HSbTe2 [C2/m] by SCAN => calculated smallest direct gap 0.595 eV